First-principles data

r2SCAN+SOC run on Ti2MnIn (P4/mmm), Tl substituting for In, 1 in 8 (remark: doubtful: it includes the strain energy of another functional's geometry) finished: substitutional energy = 0.6 eV